Computed values

## tetragonal YAgTe<sub>2</sub> (space group P-42<sub>1</sub>m), tellurium interstitial (Te<sub>i</sub>), growth conditions most conducive to defect formation
r²SCAN+rVV10 with HSE06 band edges results
formation energy with Fermi level in mid gap: 1.47 eV